Simulation summary

At the RPBE//r2SCAN+rVV10 level, the etch step (*O)3SiF + HF(g) → (*O)2SiF2 + *OH (HF breaking the Si-O back bond, with a neighbouring group of the surface as the proton's relay) on a-SiO₂ with a free-OH surface coverage of 1.4 groups/nm² (site: Si, initial bonds: F 1.58 Å, O 1.63 Å, O 1.63 Å, O 1.65 Å, bond broken: 1.63 Å, cell area: 1.45 nm²) (remark: r2SCAN+rVV10 missed its lab check on barriers; one patch of a glass that a learned potential made; one site of one small amorphous model; other bonds change too; the surface is metastable, as it has a lower form) shows a forward barrier from the adsorbed state of 1.94 eV, a barrier height relative to the separated reactants of 1.63 eV and a ΔE‡_rev of 2.33 eV.

According to HSE06-D3(BJ)//r2SCAN+rVV10, the reaction O-Ta(NtBu)(NEt2)2* + H2O → O-Ta(NtBu)(NEt2)(OH)* + HNEt2 (co-reactant's ligand exchange; following O-H* + Ta(NtBu)(NEt2)3 → O-Ta(NtBu)(NEt2)2* + HNEt2; the grafted Ta is bonded to one O and two OH of the surface) on hydroxylated α-Al₂O₃(0001) with 15.3 bridging OH per nm² (in-plane supercell area of 1.37 nm²) (remark: r2SCAN+rVV10 missed its lab check on barriers; a higher saddle may lie on the way; a lower path may exist) has a forward barrier from the adsorbed state of 1.44 eV, an E_TS relative to the separated reactants of 0.70 eV and a transition-state energy relative to the adsorbed products of 0.72 eV.

At the r2SCAN+rVV10 level, the etch step (*N)2(*NH)SiCl + HF(g) → (*N)2SiClF···*NH2 (HF adding across the Si-N back bond (to *NH)) on β-Si₃N₄(0001) (NH₂: 6.0 nm⁻², NH: 6.0 nm⁻²) (simulation cell of 1.50 nm²) (remark: this method missed its lab check on barriers; a higher saddle may lie on the way) shows a forward barrier from the adsorbed state of 1.56 eV.

According to HSE06-D3(BJ)//r2SCAN+rVV10, the reaction PH2C(CH3)3(g) → PHC(CH3)3* + H* (dissociative adsorption; PHC(CH3)3 goes to the Ga atom and H to the Sb atom) at two bonded surface atoms (bare Ga and bare Sb) on bare GaSb(110) (A = 1.58 nm² per surface cell) (remark: r2SCAN+rVV10 missed its lab check on barriers) has an E_a (relative to the adsorbed state) of 1.64 eV, a transition state energy with respect to the isolated reactants of 0.22 eV and a backward reaction barrier of 0.72 eV.

At the rev-vdW-DF2//r2SCAN+rVV10 level, the etch step PF3(g) → F (on 1 Ge) + PF2 (on 1 O) (PF3 breaking its P-F bond) on clean (110) face of GeO₂ in the tetragonal rutile structure (simulation cell of 1.07 nm²) (remark: not checked against measurements; sensitive to the slab's thickness) shows a forward barrier from the adsorbed state of 0.58 eV, a barrier height relative to the separated reactants of 0.05 eV, a ΔE‡_rev of 1.26 eV and an overall forward barrier (maximum energy rise between any two states in reaction order) of 0.58 eV.

At the HSE06-D3(BJ)//r2SCAN+rVV10 with a ωB97M-V cluster correction level, the etch step (*Ge)2GeBr2 + Br(g) → (*Ge)GeBr3 + *Ge• (Br• breaking the Ge-Ge back bond; once the site has reacted with 1 Br2) on Ge(100)-(2×1), with one Br on each dimer atom (1.28 nm² cell) (remark: r2SCAN+rVV10 missed its lab check on barriers; includes the strain of a crowded layer; its electronic state is in doubt; one ligand starts as a bridge to another atom; other bonds change too; semilocal DFT tends to lower or remove radicals' barriers) shows an activation energy E_a, referenced to the adsorbed state of 0.68 eV, a reverse activation energy from an intermediate of 1.77 eV and a largest cumulative energy rise between any state and a later one on the reaction pathway of 0.88 eV.

According to HSE06-D3(BJ)//r2SCAN+rVV10 with a CCSD(T) cluster correction, the reaction O-H* + O-SiH2(NEt2)* → (O)2SiH2* + HNEt2 (later ligand exchange; following O-H* + SiH2(NEt2)2 → O-SiH2(NEt2)* + HNEt2; the grafted Si is bonded to one O of the surface) on Si(100)-(2×1) with one Si–OH and one Si–H on every dimer (same-side OH ordering along the row) (in-plane supercell area of 1.18 nm²) (remark: r2SCAN+rVV10 missed its lab check on barriers; may be largely strain) has an energy barrier of 0.86 eV and a transition-state energy relative to the adsorbed products of 1.05 eV.

According to HSE06-D3(BJ)//r2SCAN+rVV10, the reaction C(CH3)3* → H* + CH2C(CH3)2(g) (β-hydride elimination; the group's β H atom goes to a surface As atom that is two bonds from its site) at the two atoms of one dimer (As-C(CH3)3 and bare As) on otherwise clean AlAs(001)-c(4×4)β (dimer located midway along its block, lateral cell area 1.28 nm²) (remark: not checked against measurements; a higher saddle may lie on the way; the saddle covers only part of the step) has a reaction barrier of 1.53 eV and a barrier for the back reaction of the adsorbed products of 0.56 eV.

At the rev-vdW-DF2//r2SCAN+rVV10 level, the ligand transfer Cl* + Htfac → tfac* + HCl (tfac = trifluoroacetylacetonate), which hands tfac to a top Cu atom (originally bonded to 3 Cl) on CuCl (110) (surface area of 1.60 nm² per cell) (remark: r2SCAN+rVV10 missed its lab check on barriers; no saddle was found; the whole slab distorted, so it may not be the real surface) shows an activation energy E_a, referenced to the adsorbed state of 1.89 eV.

According to ωB97M-V//r2SCAN+rVV10, the reaction PH2C(CH3)3(g) → PHC(CH3)3* + H* (dissociative adsorption) at two atoms of one trimer (bare As and bare As) on bare (111)B face of GaAs reconstructed with 2×2 periodicity (A = 1.66 nm² per surface cell) (remark: r2SCAN+rVV10 missed its lab check on barriers) has an E_a (relative to the adsorbed state) of 2.88 eV, a transition state energy with respect to the isolated reactants of 2.36 eV, a backward reaction barrier of 2.43 eV and a max(E_j − E_i) over all states i and later states j of the reaction path of 2.88 eV.

According to rev-vdW-DF2//r2SCAN+rVV10, the etch step *Zr + *OH + HBr(g) → *Zr-Br + H2O(g) (HBr turning OH into H2O; once the site has reacted with 1 HBr) on bare (001) surface of monoclinic ZrO₂ (simulation cell of 1.07 nm²) (remark: not checked against measurements; a lower path may exist; the barrier may be largely the molecule's release from another site; the path doesn't form the gaseous product; the surface is metastable, as it has a lower form) has a forward barrier from the adsorbed state of 0.68 eV and a barrier height relative to the separated reactants of 0.25 eV.

At the PBE0-D3(BJ) on r2SCAN+rVV10 geometries level, the reaction Si-C + HCl → Si-Cl + H-C of one molecule with one Si-C bond in non-crystalline SiC hydrogenated to 42 at.% H (cell formula Si₄₀C₄₄H₆₀) (at the bond with the lowest TS energy found) (remark: barely checked against measurements; the glass is a bond-switching model; probably about 0.2 eV too low, to judge by coupled cluster on molecules; the molecule may have easier ways to react) shows a barrier height from the molecule's lowest-energy configuration adjacent to the bond of 0.71 eV.

At the RPBE//r2SCAN+rVV10 level, the etch step Cl2(g) → Cl (on a further Ge) + Cl (on a further Si), with the surface's Si-Ge parted (the first reaction of Cl2 near the Ge-Si back bond of (*Ge)(*Si)(*SiH)GeH) on Si₀.₅Ge₀.₅(100)(2×1) with two H per dimer (one on each atom) (at a site with one Ge that starts bonded to H at 1.54, Si at 2.40, Si at 2.46 and Ge at 2.44 Å, 1.22 nm² cell) (remark: r2SCAN+rVV10 missed its lab check on barriers; another bond may react more easily; one random arrangement of the alloy) shows a forward barrier from the adsorbed state of 0.41 eV, a barrier height relative to the separated reactants of 0.49 eV, a ΔE‡_rev of 2.79 eV and an overall forward barrier (maximum energy rise between any two states in reaction order) of 0.49 eV.

At the rev-vdW-DF2//r2SCAN+rVV10 level, the reaction N-H* + SiCl4 → N-SiCl3* + HCl (first ligand exchange) on TiN(111), with a full layer of NH in the places of the next N (0.93 nm² cell) (remark: r2SCAN+rVV10 missed its lab check on barriers; a higher saddle may lie on the way) shows an E_a (relative to the adsorbed state) of 1.13 eV, a transition state energy with respect to the isolated reactants of 0.78 eV, a barrier for the back reaction of the adsorbed products of 1.61 eV and an E_a,overall incl. desorption (largest energy increase from any state to a later one) of 1.13 eV.

According to r2SCAN+rVV10, the reaction Si-O + H2S → Si-SH + H-O of one molecule with one Si-O bond in non-crystalline Si₂N₂O (single typical site: bond length 1.64 Å, Si under attack with 1 O and 3 N neighbors, departing O with 2 Si neighbors and a bond angle of 133°) (remark: barely checked against measurements; a learned potential made the glass; other bonds change too; probably about 0.2 eV too low, to judge by coupled cluster on molecules; includes the molecule's move from another atom, where it may react more easily; the attacked bond doesn't fully break) has a barrier height from the molecule's lowest-energy configuration adjacent to the bond of 2.14 eV.

According to RPBE//r2SCAN+rVV10, the reaction SiH3* → SiH2* + H* (decomposition of an adsorbed fragment; the group's H moves to a surface C atom that is bonded to its site) at the two atoms of one dimer (C-SiH3 and bare C) on otherwise H-saturated diamond(001)-2×1 slab (A = 1.01 nm² per surface cell) (remark: r2SCAN+rVV10 missed its lab check on barriers) has a reaction barrier of 0.86 eV and a backward reaction barrier of 1.43 eV.